formula	symmetry	case	functional	remark	result
a-SiO2 (4.1 OH/nm²)	-	reaction O-H* + butanal → O-(butanal·H)*, 1.45 nm² supercell	rev-vdW-DF2//r2SCAN+rVV10	r2SCAN+rVV10 missed its lab check on barriers; one patch of a glass that a learned potential made; the slab has a lower form	activation barrier from the adsorbed state 1.15 eV; transition-state level, with the zero of energy at the separated reactants 0.01 eV
a-InGaZnO4 obtained at a quenching rate of 270 K ps⁻¹	-	Ga atom (bonded to 4 O; 2.92 Å from the defect) at an O vacancy (charge +2; the missing O was bonded to 1 In, 1 Ga and 1 Zn; nearest metals Zn at 1.7 Å, In at 2.1 Å, Ga at 2.9 Å, Zn at 3.2 Å and Zn at 3.5 Å)	r2SCAN meta-GGA	such values missed their lab check; a learned potential made the glass; includes a lasting rearrangement of the glass	⁷¹Ga quadrupolar coupling constant C_Q -13.7 MHz; quadrupolar asymmetry parameter ηQ 0.31
4H-carborundum	-	Mn interstitial	DD-RSH-CAM	a lower state may be missing; a charge may not be stable; a further charge may be stable; this method missed its lab check	lowest thermodynamically stable charge state -1 e
Ru/o-Hf0.5Zr0.5O2/Ru stack in short circuit ((111)-oriented Pca2_1 film, (0001)-oriented metal)	-	6 cation planes thick, ordered alloy, hcp Ru strained to fit the film, abrupt single-domain model, polarization counted from cubic fluorite, with 1/2 O removed for each outermost cation at its top interface	RPBE on r2SCAN+rVV10 geometries	not checked against measurements	ferroelectric modulation of the two-interface mean electron barrier (P↑ minus P↓) -0.12 eV; energy of the up-polarized state relative to the down-polarized state -0.19 J m⁻²
reaction RhO(cod)* → Rh(cod)* + O* on Rh(111)	-	cod: 1,5-cyclooctadiene	optB88-vdW//rev-vdW-DF2	this method puts whole depositions too far uphill	reaction energy with each species adsorbed separately -0.12 eV
polar orthorhombic (Pca21) HfO2 with Ti on 6.25% of the cation sites	-	(001)-oriented film at -3% epitaxial strain, biaxial, one Hf30Ti2O64 special quasirandom structure, uniform switching in which polar layers become spacers and vice versa	DFT (PBEsol)	the same calculation in r2SCAN+rVV10 missed its lab check; real films switch at far lower fields	forward intrinsic coercive field (maximum-slope estimate from the switching path) 20.4 MV/cm; intrinsic coercive field from the maximum slope of the switching path, backward 20.4 MV/cm
a-InGaZnO (In:Ga:Zn = 5:1:3)	-	O atom (bonded to 2 In and 2 Zn; 3.36 Å from the defect) at an O vacancy holding one H (charge +1; as H on metal; the missing O was bonded to 3 In and 1 Zn; nearest metals Zn at 1.6 Å, In at 2.1 Å, In at 2.6 Å, Zn at 3.0 Å and In at 3.0 Å)	LAK on r2SCAN geometries	such values missed their lab check; a learned potential made the glass	¹⁷O QCC (C_Q) 1.27 MHz
MoSi2 film grown by thermal ALD from successive MoF5, SiCl4 and H2 exposures, in that order, on Si-terminated tetragonal-phase MoSi2(112)	-	doses: 10 Pa for 2 s then 100 Pa for 10 s then 100 Pa for 10 s, with 5 s purges	a mean-field microkinetic model on optB88-vdW//rev-vdW-DF2 (worse than guessing on published processes)	this model missed its lab check; growth from the precursor alone may be false; saturation is unsure, as dense layers rebuild the surface; unlimited, CVD-like growth from an endless supply of gas, off the film's composition; the outcome rests on a by-product's vapour pressure, which is very unsure	net per-cycle Mo growth at 200 °C 640 atoms/nm²; net per-cycle Si growth at 200 °C 0.00 atoms/nm²
dissociative electron attachment to gas-phase NbH yielding H⁻ and Nb	-	-	B2GP-PLYP-D3(BJ)//ωB97X-D3(BJ)	not checked against measurements	thermochemical threshold Eth(0 K) 2.15 eV
CF3COOH/m-HfO2(-111) adsorption system, fluorinated surface with 18.3 fluorine atoms/nm²	-	molecular adsorbate, areal density 0.76 nm⁻²	HSE06-D3//r2SCAN+rVV10	not checked against measurements; the surface is metastable, as it has a lower form; a bond of the surface opens	adsorbate binding energy Eb (more negative = stronger binding) -1.17 eV
the gas-phase dissociative ionization e⁻ + SnH2(PMe3) → SnH2 + PMe3⁺ + 2 e⁻	-	-	ωB97M-V//ωB97X-D3(BJ)	not checked against measurements	thermochemical threshold Eth(0 K) 8.91 eV
monoclinic zirconium(IV) oxide	#14	Zr-site Fe, lowest-energy structure taken separately for each charge	DD-r2SCAN	the supercell may bias an open shell's anisotropy; not checked against measurements	dΔE_f/dε for (001) in-plane biaxial strain (positive in tension), q = -2, εF = 0 at the VBM -78 meV/%; dE^f/dε under [100] uniaxial tension, charge state -2, EF = EV -96 meV/%
Ru + Rh system (two neutral atoms in free space)	-	lowest-energy state found, separate α and β spatial orbitals	scalar-relativistic r2SCAN	-	total spin squared ⟨S²⟩ at an interatomic distance of 0.3 Å 0.75; total spin squared ⟨S²⟩ at an interatomic distance of 0.35 Å 3.75; total spin squared ⟨S²⟩ at an interatomic distance of 0.4 Å 0.78; total spin squared ⟨S²⟩ at an interatomic distance of 0.45 Å 3.77; total spin squared ⟨S²⟩ at an interatomic distance of 0.5 Å 8.80; total spin squared ⟨S²⟩ at an interatomic distance of 0.6 Å 8.75
cubic rocksalt (B1) GaN with zinc and niobium substituting 8.33% and 4.17% of the cations, respectively	-	no applied stress, one SQS realization with cell contents Ga42Zn4Nb2N48	r2SCAN+rVV10	this method missed its lab check	ΔE relative to wurtzite 792.5 meV per formula unit
CuAl2 (copper dialuminide)	#140	0.2 atomic percent excess aluminum	PBEsol + transition-state theory with r2SCAN vibrations	the same calculation in r2SCAN missed its lab check on diffusion in compounds; a lower path may exist	Arrhenius activation energy of the basal-plane mass-transport diffusion coefficient of Al (not the tracer coefficient) at 300 °C 2.12 eV; common logarithm of the basal-plane net-transport diffusivity (not the tracer value) of aluminum in cm²/s at 100 °C -28.8; common logarithm of the basal-plane net-transport diffusivity (not the tracer value) of aluminum in cm²/s at 300 °C -19.0; common logarithm of the basal-plane net-transport diffusivity (not the tracer value) of aluminum in cm²/s at 400 °C -16.2
polar orthorhombic (Pca21) Hf0.5Zr0.5O2	-	(001) film at -1% biaxial strain, one quasi-random Hf16Zr16O64 cell	r2SCAN+rVV10	not checked against measurements	calculated VBM–CBM gap 4.60 eV
the gas-phase reaction Cu(hfac)(NMe3) → Cu(hfac) + NMe3	-	hfac: hexafluoroacetylacetonato	ωB97M(2)//PBE0-D3(BJ)	this method missed its lab check	bond dissociation enthalpy at 298 K 161.5 kJ mol⁻¹
RuAl (ruthenium monoaluminide)	#221	substitutional Mo on the Ru sublattice at an anti-phase boundary on (112), R = 1/2[11-1], after in-plane sliding away from the ideal structure	r2SCAN meta-GGA	-	Q_Bader(Mo), site nearest the fault plane -0.09 e; d_min(Mo–X) at the site nearest the fault plane, X = any neighboring atom 2.457 Å; Bader charge of Mo far from the fault -0.15 e; Mo nearest-neighbour distance far from the fault plane 2.636 Å; ΔV_rel at a site remote from the fault plane 4.7 Å³
SiFCH3* → CH3* + SiF* on Si-terminated NiSi2(111)	-	-	harmonic transition-state theory on r2SCAN+rVV10//rev-vdW-DF2	the same calculation in rev-vdW-DF2 missed its lab check on barriers	base-10 logarithm of the forward reaction rate constant in s⁻¹ at 200 °C -0.3; base-10 logarithm of the forward reaction rate constant in s⁻¹ at 300 °C 1.9; base-10 logarithm of the forward reaction rate constant in s⁻¹ at 400 °C 3.5; lg(k_rev/s⁻¹) at 300 °C, site-normalised, unit coverages 0.5
clean (111) surface of copper	-	surface Cu atom (bonded to 9 Cu, and to Cl and Al of the adsorbate; 0.1 Å above the adsorbate-free surface's top heavy atom) beside intact adsorbed AlMe2Cl, at a coverage of 1.14/nm²	r2SCAN on r2SCAN+rVV10 geometries	-	ground-state partial charge on Cu from Bader analysis 0.08 e; QTAIM charge of Cu in the presence of the core hole, including the hole's charge 0.59 e
the reactant complex of the gas-phase ligand exchange NbF5 + AlH(CH3)2 → NbHF4 + Al(CH3)2F	-	singlet	PW6B95-D3(BJ)//ωB97X-D3(BJ)	not checked against measurements	relative enthalpy at 298 K (vs. separated reactants) -99.4 kJ mol⁻¹
reaction of aqueous Mn(HO2)2(H2O)4 with HO2⁻ to form Mn(HO2)3(H2O)3⁻ and H2O	-	ligand, in any protonation state: peroxide	PBE0-D3(BJ)/SMD//B3LYP-D4 with 12 explicit outer waters	the same calculation in ωB97M-V/SMD missed its lab check; the method's mean absolute error on like measurements is 2.2 log units	log10 of the complex formation constant at 25 °C 1.5
Ru (elemental ruthenium)	#194	one-dimensional strain normal to (0001), laterally clamped	RPBE	-	true stress σ at a tensile strain of 1.2% 6.91 GPa; true stress σ at a tensile strain of 3% 16.1 GPa; true stress σ at a tensile strain of 6% 28.5 GPa
Sm-doped tetragonal (P42/nmc) Hf0.5Zr0.5O2 with Sm on 6.25% of cation sites and compensating vacancies on 1.56% of O sites	-	no applied stress, one SQS realization with cell contents Hf15Zr15Sm2O63	r2SCAN+rVV10	the tetragonal cell is distorted, and is tetragonal only on average	average Born effective charge of Sm 4.08 e; average Born effective charge of Hf 5.24 e; average Born effective charge of Zr 5.38 e; average Born effective charge of O -2.66 e
AuAl2	Fm-3m	antisite disorder, long-range order parameter 0.74, where 1 is ordered and 0 random	r2SCAN on PBEsol geometries	-	N(EF) 0.29 states/(eV atom); energy per atom relative to the perfect crystal 0.146 eV atom⁻¹
Fd-3m Si with [Pb_Si] = 1.5×10²¹ cm⁻³ (3.12% of lattice sites)	-	neutral dopants in a periodic supercell, undoped r2SCAN lattice parameters, without SOC	HSE06 on r2SCAN geometries	not checked against measurements; other states lie between the host-like edges	calculated HOMO–LUMO gap of the doped supercell over the sampled k-points 0.917 eV
Ag_2 on clean W-terminated WC(0001)	-	most stable flat-lying geometry	r2SCAN+rVV10	-	shortest intracluster Ag–Ag distance 2.90 Å; closest contact with a surface W atom 2.75 Å; net Bader charge of the cluster -0.45 e; cluster-projected net spin moment, Hirshfeld scheme 0.0 Bohr magnetons; E_adh, frozen free-cluster reference (positive = bound) 4.63 eV
peroxo species hosting self-trapped holes (charge state +2) in amorphous In-Ga-Zn-O (cation composition 2:1:1)	-	on atoms within a few Å of an O site at the VBM, initial bond lengths O–Zn 1.92, 1.98, 2.09 Å and O–In 2.13 Å	r2SCAN meta-GGA	a learned potential made the glass; not checked against measurements, and a related check on crystals missed; one site in one model; the holes would rather be in the valence band	charge-state transition level (2+/0) under the CBM 1.40 eV; charge-state transition level (2+/0) referenced to the VBM -0.05 eV
near-interface regular Si–O bond, a-SiO2 on a-InGaZnO4	-	0.4 Å into the amorphous InGaZnO4 from interface 1, total charge 0, reaction: among the atoms of Si-O + a free H atom, a step that breaks In-O, In-O and Zn-O and forms In-O, Zn-O, Zn-O and O-H	LC-ωPBE	one path at one site in one model; a more direct path may be much lower; not checked against measurements	activation barrier in the forward direction 0.31 eV
gas-phase dissociative electron attachment e⁻ + MoCp2Me → MoCpMe⁻ + Cp	-	-	r2SCAN-D4//ωB97X-D3(BJ)	not checked against measurements	thermochemical threshold Eth(0 K) 3.56 eV
the gas-phase dissociation TeMe(vinyl) → TeMe + C2H3	-	-	CCSD(T)//ωB97X-D3(BJ)	not checked against measurements	ΔE_diss(0 K) 2.62 eV
substrate-free Hf0.5Zr0.5O2 film 8 cation layers thick, cut parallel to the (111) plane of the monoclinic P21/c crystal	-	cations ordered in alternating Hf and Zr planes, 4 H2O per surface, in-plane cell area 49 Å²	r2SCAN+rVV10	not checked against measurements; sensitive to the arrangement of H	average bond length in cation layer 7 from the surface with the higher vacuum level 2.132 Å; average bond length in cation layer 8 from the surface with the higher vacuum level 2.137 Å